Q: What does PBEsol give for β-silver(I) telluride (space group P2₁/c)?
A: The shortest distance from Ag to another atom is 2.816 Å.